Computed values

## thermal atomic layer deposition of Rh on the (100) face of rhodium from (η5-cyclopentadienyl)bis(η2-ethene)rhodium and then H<sub>2</sub>O, doses: 10 Pa for 2 s then 100 Pa for 10 s, with 5 s purges
a mean-field microkinetic model on rev-vdW-DF2 (worse than guessing on published processes) results
remark: this model missed its lab check; the precursor already loosens a ligand as it lands; the model has no sink for the precursor's carbon, so any that stays limits growth; no sign that the precursor is stable; saturation is unsure, as dense layers rebuild the surface; rests on which adsorbates are assumed to crowd each other; the precursor may go on decomposing, so the real window may end far lower; the film may be impure
upper temperature limit of the ALD window (scanned from 50 to 400 °C): 400 °C